First-principles data

We ran r²SCAN on Al substituting for Sn (site 3 of 3) in Pb5Sn3S4Se4 in Pmm2 (1 in 6) and found that its lattice parameter a is 5.984 Å, its length of lattice vector b is 5.995 Å, its unit cell dimension c is 12.11 Å, its ⟨d$_{NN}$⟩ (dopant site, 6-fold coordination) is 2.781 Å and its volume change per atom is -1.692 %.